| Crystal | Space group | Theory | Incompressibility [GPa] |
|---|---|---|---|
| AlBAsSb | Pmm2, #25 | PBEsol | 80 |